Calculated properties

1. interstitially incorporated N<sub>2</sub> molecule in amorphous indium-zinc oxide (In:Zn molar ratio of 5:1), vs. gas-phase N<sub>2</sub>, Fermi level set to the CB edge: HISS (remark: a learned potential made the glass; not checked against measurements; without dispersion) standard deviation among sites neighboring voids of the formation energy of the defect with charge 0 0.37 eV